Crystal & Case & Method & Remark & Activation barrier (from the adsorbed state) [eV] & Transition-state energy (relative to the separated reactants) [eV] & Reverse barrier (from the adsorbed products) [eV] & Overall barrier (largest rise from any state to a later one, desorption included) [eV] \\
\hline
a-SiO$_2$ with an areal fluorine density of 4.1×10¹⁴ cm⁻² & ligand transfer F* + Zn(CH3)2 → CH3* + ZnF(CH3), which hands CH3 to a top Si atom (originally bonded to 3 O and 1 F), 1.45 nm² slab cell & ωB97M-V//r2SCAN+rVV10 & r2SCAN+rVV10 missed its lab check on barriers; one patch of a glass that a learned potential made; the surface is metastable, as it has a lower form & 1.54 & 1.14 & 1.31 & 1.54 \\